Relaxed structures from a DFT study of Ca on Ga's site next to Mg on Ga's site in GaN (P63mc)

They can include metastable forms, forms that only their symmetry keeps from distorting, and reference structures, such as a clean host or a free molecule. Many lattices were held, and may come from another functional. Learned potentials proposed many of the starting structures, and made any amorphous part.

A supercell with the defect (1 Ca, 76 Ga, 1 Mg and 78 N atoms, net moment 2 μB), relaxed in HSE06:
156
Lattice="11.1438 -2.7574 5.1846 -1.592 -8.2721 10.3692 6.3679 -5.5148 -10.3692" pbc="T T T"
N 7.968 -6.425 -8.408
Ga 6.376 -7.35 -7.781
N 6.37 -7.361 -5.838
N 9.567 -7.362 -5.832
N 12.738 -7.349 -5.81
N 4.78 -4.591 -5.81
Ga 6.371 -9.19 -5.178
Ga 9.556 -9.194 -5.175
Ga 7.968 -6.463 -5.184
Ga 4.785 -6.443 -5.21
Ga 11.147 -6.433 -5.184
N 7.965 -6.552 -3.269
N 4.768 -6.461 -3.255
N 3.125 -3.661 -3.26
N 6.353 -9.21 -3.225
N 9.566 -9.219 -3.226
N 12.741 -9.195 -3.237
N 15.928 -9.186 -3.224
N 11.147 -6.434 -3.229
N 6.279 -3.626 -3.172
Mg 8.005 -4.614 -2.754
Ga 4.708 -4.609 -2.727
Ga 4.77 -10.119 -2.592
Ga 7.958 -10.106 -2.594
Ga 11.157 -10.122 -2.597
Ga 14.331 -10.107 -2.6
Ga 6.38 -7.364 -2.612
Ga 9.554 -7.374 -2.61
Ga 12.735 -7.358 -2.605
Ga 15.927 -7.351 -2.583
N 4.434 -4.788 -0.764
N 8.279 -4.779 -0.686
N 6.364 -12.86 -0.636
N 4.774 -10.115 -0.635
N 7.954 -10.097 -0.636
N 11.16 -10.118 -0.642
N 14.335 -10.102 -0.646
N 3.149 -7.389 -0.647
N 9.588 -7.395 -0.645
N 12.738 -7.36 -0.649
N 6.366 -7.345 -0.636
N 11.198 -4.603 -0.643
N 3.187 -1.831 -0.639
Ca 6.365 -3.745 -0.197
Ga 4.775 -11.952 0.011
Ga 11.152 -11.951 -0.007
Ga 7.945 -11.931 0.011
Ga 14.343 -11.933 0
Ga 6.363 -9.203 0.003
Ga 9.571 -9.223 -0.001
Ga 12.743 -9.194 -0.008
Ga 4.738 -6.55 0.033
Ga 8.006 -6.546 0.04
Ga 11.156 -6.44 -0.007
Ga 14.316 -6.427 -0.028
Ga 3.071 -3.635 0.033
Ga 1.592 -0.901 0.008
N 9.555 -14.704 1.95
N 11.146 -11.952 1.948
N 11.126 -6.431 1.95
N 14.325 -11.956 1.955
N 4.782 -11.949 1.966
N 7.955 -11.947 1.964
N 3.197 -9.193 1.956
N 6.368 -9.191 1.954
N 9.557 -9.197 1.95
N 12.733 -9.194 1.951
N 7.958 -6.45 1.973
N 1.597 -6.43 1.953
N 4.773 -6.44 1.959
N 3.182 -3.676 1.959
N 9.561 -3.674 1.976
N 6.371 -3.692 2.058
Ga 6.369 -12.863 2.624
Ga 9.556 -12.87 2.587
Ga 12.732 -12.876 2.59
Ga 4.783 -10.114 2.603
Ga 7.964 -10.108 2.59
Ga 11.143 -10.12 2.59
Ga 14.319 -10.124 2.578
Ga 3.177 -7.356 2.601
Ga 6.365 -7.359 2.608
Ga 9.553 -7.364 2.602
Ga 12.708 -7.357 2.578
Ga 1.589 -4.596 2.603
Ga 4.786 -4.593 2.618
Ga 7.957 -4.596 2.615
Ga 11.15 -4.596 2.604
Ga 6.37 -1.854 2.595
Ga 3.196 -1.831 2.595
N 9.564 -12.873 4.532
N 12.733 -12.879 4.545
N 1.607 -10.106 4.537
N 7.967 -10.098 4.531
N 11.138 -10.117 4.544
N 9.546 -7.357 4.549
N 12.693 -7.365 4.537
N 3.182 -7.347 4.545
N 1.594 -4.592 4.55
N 14.33 -15.624 4.555
N 6.368 -12.864 4.588
N 4.782 -10.105 4.555
N 6.366 -7.349 4.551
N 4.768 -4.608 4.566
N 7.977 -4.604 4.569
N 11.152 -4.593 4.556
Ga 12.732 -14.714 5.192
Ga 11.145 -11.956 5.184
Ga 14.316 -11.984 5.191
Ga 4.768 -11.933 5.225
Ga 7.992 -11.933 5.184
Ga 3.188 -9.182 5.18
Ga 6.381 -9.189 5.182
Ga 9.551 -9.194 5.193
Ga 12.716 -9.203 5.188
Ga 1.593 -6.428 5.189
Ga 4.774 -6.439 5.198
Ga 7.958 -6.436 5.195
Ga 11.113 -6.426 5.194
Ga 6.37 -3.68 5.171
Ga 9.556 -3.673 5.194
N 12.744 -14.709 7.146
N 8.071 -11.891 7.098
N 11.179 -11.945 7.134
N 3.152 -9.156 7.12
N 6.39 -9.182 7.122
N 9.571 -9.168 7.142
N 1.583 -6.425 7.139
N 4.782 -6.446 7.146
N 7.968 -6.431 7.142
N 11.151 -6.428 7.138
Ga 9.573 -12.855 7.76
Ga 12.748 -12.869 7.772
Ga 1.59 -10.1 7.769
Ga 7.979 -10.112 7.768
Ga 11.146 -10.111 7.775
Ga 4.762 -10.037 7.757
Ga 6.379 -7.354 7.782
Ga -0.002 -7.347 7.778
Ga 3.174 -7.334 7.783
Ga 9.558 -7.344 7.782
N 7.965 -10.106 9.736
N 11.148 -10.106 9.731
N 4.776 -9.89 9.663
N 3.16 -7.303 9.734
N 6.397 -7.315 9.731
N 9.56 -7.347 9.734
Ga 8.073 -11.919 10.407
Ga 11.177 -11.94 10.372
Ga 9.557 -9.181 10.37
Ga 3.187 -9.138 10.367
Ga 6.376 -9.148 10.366
N 11.14 -11.943 12.326
N 6.37 -9.193 12.325
N 9.547 -9.196 12.325
Ga 7.956 -10.105 12.971
